DFT results

Q: What does HSE06 ΔSCF on r2SCAN+rVV10 geometries give for a surface Zr atom (bonded to 6 O; 1.8 Å below the adsorbate-free surface's top heavy atom) beside reacted Hf(NEt2)4 (turned into C16H41HfN4 (with H from the slab, on O)) on hydroxylated monoclinic ZrO2(-111), with 4.5 bridging OH per nm² (coverage 0.56 per nm²) (remark: its lab check passed, but had no case like this; other products may be lower; less sure for a transition metal in a compound)?
A: The binding energy offset of the zirconium 3d5/2 photoemission peak from the substrate's own peak is 0.09 eV.